Calculated properties

Crystal  Symmetry  System  Functional  Remark  Result  measured
BeGeAsP  Pm, #6  -  optB88-vdW  -  density of electronic states g(E) within roughly 0.4 eV on either side of the Fermi level 0.065 states/eV per atom  -
CaPbHfTiO6  I-4  -  PBE  doubtful  electron effective mass 1.07 m0  -
ZrSnS$_4$  -  (110) surface slab, slab thickness ca. 8 Å, Miller indices {100} in the underlying cubic lattice, Se substitution at the outermost S positions  r²SCAN  -  CBM depth below vacuum 5.27 eV  -
ScInN$_2$(11-20)  P3m1, #156  7.1 Å thin film  PBEsol  doubtful: it includes the strain energy of another functional's geometry  surface energy 1.53 J/m2  -
Au (gold)  -  (110) surface slab, thickness ≈ 13 Å, Pt substituted for the outermost Au  PBEsol  -  mean distance to the closest neighbouring atom 2.733 Å; vertical distance between the top and bottom atoms 10.98 Å; substituent–host nearest-neighbor distance in the film 2.679 Å  -
rock-salt gallium(III) nitride(001)  Fm-3m, #225  12.7 Å thin film  PBEsol+D3  doubtful: it includes the strain energy of another functional's geometry  surface energy 1.38 J/m2  -
η-AuSn$_4$(110)  Ccce, #68  8.5 Å thin film  PBEsol  -  mean distance to the closest neighbouring atom 2.791 Å; slab thickness between the outermost nuclei 7.385 Å; minimum atomic pair distance r$_{min}$ 2.749 Å  -
Zn2InAlGa2O8  Cm, monoclinic  -  PBE  -  electron effective mass 0.22 m0  -
WMo  -  (001) surface slab, slab thickness ca. 13 Å, Miller indices {110} in the underlying cubic lattice, Ta substitution at the outermost Mo positions  PBEsol+SOC  doubtful: the average over energy may be far from the value at the Fermi level itself, and can even change the other way  density of electronic states g(E) within roughly 0.2 eV on either side of the Fermi level 0.697 states/eV per atom  -
Cd4Se3Te  Cm  Br substituting for Se (site 2 of 3), 1 in 12  PBEsol  -  substitution energy E$_{sub}$ 0.46 eV  -
Ta2Nb2BC  P-3m1  (10-10) surface, 5.4 Å film  rev-vdW-DF2  -  density of electronic states g(E) within roughly 0.2 eV on either side of the Fermi level 0.736 states/eV per atom  -
TaSe$_2$ (tantalum(IV) selenide)  P6$_3$/mmc, #194  -  optB88-vdW  doubtful  density of electronic states g(E) within roughly 0.4 eV on either side of the Fermi level 0.659 states/eV per atom  -
Cs2PtC2  P-3m1  -  HSE06@PBE  -  calculated band gap 2.04 eV  -
C11b moly disilicide  -  -  r²SCAN  doubtful: it includes the strain energy of another functional's geometry  formation energy from the elements -0.46 eV atom⁻¹  formation enthalpy -31 kcal/mol (298 K)
Sn3SiO8  R-3  Sb substituting for Sn, 1 in 6  PBEsol  -  unit cell dimension a 6.936 Å; unit-cell parameter c 8.862 Å; average of the 6 shortest interatomic distances from the doping site 2.122 Å; volume change per atom 1.548 %  -
Pb$_2$Ti$_2$O$_5$S  Amm2, #38  -  PBE  -  formation energy from the elements -2.07 eV atom⁻¹  -
Hg$_2$ZnTeS$_2$  Imm2, #44  -  PET-MAD-S 1.6 (machine-learned potential)  -  formation energy from the elements -0.41 eV atom⁻¹  -
FeCo2Pt  C2/m  (010) surface, 5.2 Å film  PET-OMat-S (machine-learned potential)  -  surface energy 2.19 J/m2  -
Ge$_2$Sb$_2$Te$_5$ (GST-225)  Cm, #8  (010) slab, 12.0 Å thin film  PBEsol  -  mean distance to the closest neighbouring atom 2.789 Å; slab thickness between the outermost nuclei 9.758 Å; minimum atomic pair distance r$_{min}$ 2.726 Å  -
Cd$_3$Zn$_2$S$_3$Se$_2$(11-20)  R3m, #160  8.1 Å thin film  PBEsol  -  surface energy 0.36 J/m2  -
Hf$_2$V$_2$GeSi  P4mm, #99  point defect H$_{\mathrm{i}}^{×}$, 24 atoms per supercell, pure elements as reference  revPBE  doubtful: it includes the strain energy of another functional's geometry  energy of formation -0.12 eV  -
Hf$_2$MnCo(110)  P4/mmm, #123  6.6 Å thin film  PET-MAD-S 1.6 (machine-learned potential)  -  surface energy 2.64 J/m2  -
Pt3S2Se4  P3m1  -  PBE+D3(BJ)  -  density of electronic states g(E) within roughly 0.4 eV on either side of the Fermi level 0.220 states/eV per atom  -
hexagonal-diamond germanium(11-20)  -  10.0 Å thick hydrogen-passivated film  PBEsol  -  z$_{max}$ − z$_{min}$ of the non-H nuclei in the slab 7.924 Å; minimum interatomic distance excluding H atoms 2.437 Å  -
VCoSb  F-43m, #216  point defect Ta$_{\mathrm{V}}$, 1 in every 8 substituted  PBEsol  -  total magnetic moment per cell 7.995 μ_B; maximum atom-resolved spin moment 1.469 μ_B  -
WMoSe$_4$  P-6m2, #187  point defect Vac$_{\mathrm{W}}^{×}$, 24 atoms per supercell, pure elements as reference  LDA  doubtful: it includes the strain energy of another functional's geometry  energy of formation 4.98 eV  -
InTe (indium(II) telluride)  P6$_3$/mmc, #194  two-dimensional crystal, 1 monolayer  PBE+D3(BJ)  -  cleavage energy 0.30 J/m2  -
Li$_3$NbS$_4$  P-43m, #215  point defect Ag$_{\mathrm{Li}}$, 1 in every 12 substituted  PBEsol  -  substitution energy E$_{sub}$ 1.66 eV  -
Sc$_3$Ga$_2$N$_5$  C2/m, #12  point defect C$_{\mathrm{N}}$ (next to 3 Ga and 3 Sc), 1 in every 15 substituted  PBEsol  -  unit cell dimension a 10.34 Å; lattice constant b 3.121 Å; unit-cell parameter c 7.552 Å; average of the 6 shortest interatomic distances from the doping site 2.197 Å; volume change per atom 1.102 %  -
SnGeO4  Cmmm  neutral Sn vacancy, 24-atom cell  PBEsol  doubtful  calculated maximum bandgap in the neighbourhood of the Fermi energy 0.924 eV  -
Ga6AlIn5As3Sb9  Cm  -  r²SCAN  -  average distance from Al to its 4 nearest neighbors 2.647 Å; average distance from In to its 4 nearest neighbors 2.743 Å  -
BaCaHfSnO$_6$  I-4, #82  -  PBE  -  cell volume per atom 13.9 Å^3/atom  -